When a pair made of interstitial oxygen and substitutional lanthanum on the aluminum site in corundum (Al₂O₃) (charge -1, spin 1/2, about C1 symmetry, nucleus: Al with 7 O at 1.84 to 2.12 Å, 1.85 Å from the atom with the most spin) is calculated with PBEsol on HSE06 geometries (remark: this charge is never the stable one; the isotropic part lacks core polarization), the isotropic hyperfine parameter a for ²⁷Al is -19.8 MHz and the b(²⁷Al) = (A_∥ − A_iso)/2 is 1.30 MHz.
We ran r2SCAN on HSE06 geometries on a pair made of the nitrogen vacancy and substitutional gallium on the aluminum site in Al1 N1 (charge +2, spin 1/2, about Cs symmetry, nucleus: Al with 4 N at 1.88 to 1.89 Å, 3.13 Å from the atom with the most spin) (remark: the isotropic part lacks core polarization) and found that its isotropic hyperfine parameter a for ²⁷Al is 11.6 MHz and its b(²⁷Al) = (A_∥ − A_iso)/2 is 0.34 MHz.